Simulation summary

Al9PdSr (P63/mmc) by DFT (r2SCAN) → reflectance at a wavelength of 450 nm 72 %, reflectance at a wavelength of 550 nm 68 %, reflectance at a wavelength of 633 nm 69 %, reflectance at a wavelength of 650 nm 69 %
bismuth zinc titanate (Amm2) by DFT (r2SCAN) → calculated Eg^dir 3.19 eV, calculated electronic band gap Eg with SOC included 2.90 eV